Compound; Space group; System; Method; Remark; Result
WTaS2Te2; No. 187; niobium dopant on a tantalum site, doped with 11.1% niobium; OFR2; doubtful: the cells may differ in a second way, such as a distortion that only some of them made, so their differences needn't come from the stated change; DOS within ~0.4 eV of E_F 0.608 states/eV per atom
Co3RuSi8; No. 69; nickel dopant on a cobalt site (site 2 of 2), substitution level 1/6; HSE06; -; DOS within ~0.4 eV of E_F 0.298 states/eV per atom
ScTeS; Cmcm; I substituting for Te, 1 in 12; optB88-vdW; -; DOS within ~0.4 eV of E_F 0.335 states/eV per atom
Ir3Ti2Zr3; No. 193; iron dopant on an iridium site, doped with 8.33% iron; PBEsol; -; DOS within ~0.4 eV of E_F 0.984 states/eV per atom
ordered Zr0.5Ti0.5N; No. 99; carbon dopant on a nitrogen site (site 1 of 8), doped with 6.25% carbon; MGGAC; -; DOS within ~0.4 eV of E_F 0.390 states/eV per atom
IrMnHf2; No. 225; cobalt dopant on an iridium site, substitution level 1/8; PBEsol; -; "DOS within ~0.4 eV of E_F 0.402 states/eV per atom; DOS spin polarization near E_F 6.69 %; total magnetic moment per cell 0.487 μB; maximum atom-resolved spin moment 0.482 μB"
AgMo7; No. 123; neutral molybdenum antisite on the silver site, simulation box of 32 atoms; HSE06; -; DOS within ~0.4 eV of E_F 0.596 states/eV per atom
Pt5Rh2Ru7; No. 156; -; r2SCAN; -; DOS within ~0.4 eV of E_F 1.159 states/eV per atom
Ca8PdAu5; I-4; neutral Au vacancy (site 1 of 2), 28-atom cell; PBEsol; -; DOS within ~0.4 eV of E_F 0.548 states/eV per atom
AlRuTi6C4; No. 187; silicon dopant on an aluminum site, substitution level 1/4; PBEsol; -; DOS within ~0.4 eV of E_F 0.378 states/eV per atom
Rh3YP; No. 107; cobalt dopant on a rhodium site (12-fold site), substitution level 1/15; HSE06; -; DOS within ~0.4 eV of E_F 0.408 states/eV per atom
Zr3NbAl12; P4mm; Zn substituting for Al (site 2 of 8), 1 in 24; BEEF-vdW; -; DOS within ~0.4 eV of E_F 0.299 states/eV per atom
GaFe8NbTa2; No. 156; neutral tantalum vacancy defect (next to 12 Fe, 3 Ga and 1 Nb), simulation box of 36 atoms; TASK; doubtful; "DOS within ~0.4 eV of E_F 0.851 states/eV per atom; DOS spin polarization near E_F -9.71 %; maximum atom-resolved spin moment 2.677 μB"
Zn3Pd2Ti; No. 99; silver dopant on a zinc site (next to 5 Pd, 1 Ti and 8 Zn), substitution level 1/12; PBEsol; -; "DOS within ~0.4 eV of E_F 0.559 states/eV per atom; DOS spin polarization near E_F 4.07 %; total magnetic moment per cell 2.073 μB; maximum atom-resolved spin moment 0.431 μB"
AlInLa; No. 157; tin dopant on an indium site, substitution level 1/9; PBEsol; -; DOS within ~0.4 eV of E_F 0.624 states/eV per atom
CuCo3Nb2; No. 166; neutral copper vacancy defect, simulation box of 24 atoms; r²SCAN+rVV10; doubtful: the cells may be in different spin or electronic states, so their differences needn't come from the stated change; "DOS within ~0.4 eV of E_F 0.984 states/eV per atom; total magnetic moment per cell 23.27 μB"
LaAu7Zn5; C2; neutral O interstitial, 26-atom cell; PBEsol; -; DOS within ~0.4 eV of E_F 0.323 states/eV per atom
BiCa2As; No. 123; lead dopant on a bismuth site, substitution level 1/8; r2SCAN; -; DOS within ~0.4 eV of E_F 0.392 states/eV per atom
Ni4BaO8; No. 166; bismuth dopant on a nickel site (site 1 of 2), doped with 25% bismuth; rMS-RPBEl; -; "DOS within ~0.4 eV of E_F 0.065 states/eV per atom; DOS spin polarization near E_F 98.48 %; total magnetic moment per cell 3 μB; maximum atom-resolved spin moment 0.820 μB"
Pd2Ca6Ge; No. 157; -; BEEF-vdW; -; DOS within ~0.4 eV of E_F 0.625 states/eV per atom
W3Si5C8; No. 6; -; HSE06; -; DOS within ~0.4 eV of E_F 0.253 states/eV per atom
Cu2SrO3; No. 59; arsenic dopant on an oxygen site (6-fold site), substitution level 1/24; HSE06; -; DOS within ~0.4 eV of E_F 0.219 states/eV per atom
Ti3Pd4; R-3; Cu substituting for Pd (8-fold site), 1 in 16; vdW-DF3-opt1; -; DOS within ~0.4 eV of E_F 1.083 states/eV per atom
Cu9Ni2Li; No. 164; -; r²SCAN+rVV10; -; "DOS within ~0.4 eV of E_F 0.409 states/eV per atom; formation energy referenced to the Pm-3m phases of LiCu3 and NiCu3 -17.92 meV atom⁻¹"
Heusler AlCu2Ti; -; gallium dopant on a titanium site, substitution level 1/8; OFR2; -; DOS within ~0.4 eV of E_F 0.408 states/eV per atom
V2GaC; P63/mmc; Ag substituting for Ga, 1 in 8; HSE06; -; DOS within ~0.4 eV of E_F 0.393 states/eV per atom
Cu3AsS4; I-42m; -; SOGGA; -; DOS within ~0.4 eV of E_F 0.227 states/eV per atom
In4La3Ge; No. 140; silicon dopant on a germanium site, substitution level 1/4; HSE06; -; DOS within ~0.4 eV of E_F 0.506 states/eV per atom
LaY3As4; Cmmm; neutral La-on-Y antisite (site 1 of 2), 32-atom cell; N12; -; DOS within ~0.4 eV of E_F 0.152 states/eV per atom
Y8O3N3; No. 21; -; TPSS; -; DOS within ~0.4 eV of E_F 0.514 states/eV per atom
Pt7ScCa2P3; No. 119; -; r²SCAN+SOC; -; DOS within ~0.4 eV of E_F 0.308 states/eV per atom
AuVHf2C; No. 123; -; N12; -; "DOS within ~0.4 eV of E_F 0.625 states/eV per atom; DOS spin polarization near E_F -8.62 %; maximum atom-resolved spin moment 0.793 μB"